Simulation summary

1. ScAgS2 (C2): PBEsol static dielectric constant 21.7